DFT results

* cotunnite HfO₂ (Pnma, No. 62), (100) in-plane biaxial strain of -2.25%, no out-of-plane cell relaxation: DFT-PBE calculated band gap 3.24 eV [experiment: unstrained HfO2 (amorphous): band gap = 5.7 eV (electron energy loss spectroscopy)]
* Sn₂GeSe₃ (P3̄m1, No. 164), +4.5% [112̄0]/[0001] shear strain: WC calculated band gap 0.00 eV